Calculations on ordered Si0.5Ge0.25Sn0.25 (P-4m2) (+1.6% uniaxial strain along [110], other dimensions held) with DFT (PBE) yield an average nearest-neighbor distance of 2.511 angstrom, a minimum distance from Sn to its nearest neighbors of 2.602 angstrom and a longest center-to-vertex distance in the Sn coordination polyhedron of 2.602 angstrom.
Calculations on YSc3Ga3N7 (R3m) (on the lattice of YSc3In3N7) with DFT (PBEsol) yield an average nearest-neighbor distance of 2.281 angstrom and an average Ga-site bond length (6 nearest neighbors) of 2.266 angstrom.
With r2SCAN meta-GGA, we obtain for Hf2CN (R-3m) (+3% biaxial strain in the (11-20) plane, other dimensions held) an average nearest-neighbor distance of 2.315 angstrom, a minimum distance from C to its nearest neighbors of 2.307 angstrom and a longest center-to-vertex distance in the C coordination polyhedron of 2.331 angstrom.
With DFT (PBE), we obtain for IrGa (Pm-3m) (on the lattice of CoGa) an average nearest-neighbor distance of 2.503 angstrom and an average Ir-site bond length (8 nearest neighbors) of 2.503 angstrom.